We ran r2SCAN+D3(BJ) on a sheet of VSe2H (parallel-stacked bilayer, Se on top of Se) and found that its ionization potential is 5.85 eV.
When a sheet of SnAt2 (parallel bilayer, At-on-Sn stacking) is calculated with DFT-HSE06, the ionization potential is 5.72 eV.